DFT results

manganese gold antimonide MnAuSb (space group F-43m, No. 216), on the lattice of MnPtSb
functional: GGA-PBEsol
net magnetization: 1.48 μB/atom

Os2FeSn (space group Fm-3m)
functional: LDA (VWN)
net magnetization: 0.86 μB/atom

Fe3Si (space group Pm-3m), on the lattice of Fe3Ge
functional: r2SCAN meta-GGA
net magnetization: 1.95 μB/atom
experiment: unstrained Fe3Si (D0_3, Fm-3m): saturation moment per atom 1.15 μB (polycrystal, 300 K, MPMS magnetometry)

ordered Zr₀.₅Ti₀.₅FeH (space group Amm2, No. 38)
functional: PBE+rVV10L
net magnetization: 0.10 μB/atom

intermetallic GdRu₂ (space group Fd-3m, No. 227), +2.4% biaxial strain in the (001) plane
functional: WC
net magnetization: 2.23 μB/atom
experiment: unstrained GdRu2 (C14, P63/mmc): saturation moment per atom 2.12 μB

manganese selenide MnSe₂ (space group Pa-3, No. 205)
functional: HSE03
remark: doubtful: the k-mesh, or the interpolation on it, may be too coarse
net magnetization: 0.34 μB/atom
experiment: MnSe2 (P-3m1): saturation moment per atom 1.3 μB (monolayer, film, approximate, MBE-grown on GaSe-seeded GaAs)

intermetallic Co₂AgAu (space group P-6m2, No. 187), +2.25% uniaxial strain along [1-100]
functional: r2SCAN meta-GGA
net magnetization: 0.94 μB/atom

intermetallic Fe₄Co₃Ni (space group I4/mmm, No. 139), +1.2% biaxial strain in the (100) plane
functional: rVV10
net magnetization: 2.10 μB/atom